Q: What does r²SCAN give for SrMn3HfN5 [R3m, no. 160]?
A: The maximum atomic magnetic moment μ_max is 3.59 μ_B, the magnetization is 0.00 T, the absolute value of the spin polarization at EF is 0.00 % and the E(lowest non-FM order) − E(FM) is -80 meV per magnetic atom.

Q: What does r2SCAN+U give for SrMnGa2O6 [Pnma, no. 62] (remark: the magnetic order is undecided)?
A: The maximum atomic magnetic moment μ_max is 2.66 μ_B, the magnetization is 0.27 T and the E(lowest non-FM order) − E(FM) is 0.0 meV per magnetic atom.

Q: What does HSE give for CoF3 [C2/c]?
A: The maximum atomic magnetic moment μ_max is 3.17 μ_B, the magnetization is 0.00 T and the E(lowest non-FM order) − E(FM) is -135 meV per magnetic atom.
When CoF3 (rhombohedral VF3 type, R-3c) is measured, the ordered moment is 4.4 μB (for Co, neutron diffraction).

Task: estimate the r2SCAN+rVV10 result for La2VTe5 [P1] (remark: the magnetic order is undecided).
Answer: maximum atomic magnetic moment μ_max 2.34 μ_B, magnetization 0.08 T, absolute value of the spin polarization at EF 28 % and E(lowest non-FM order) − E(FM) -24 meV per magnetic atom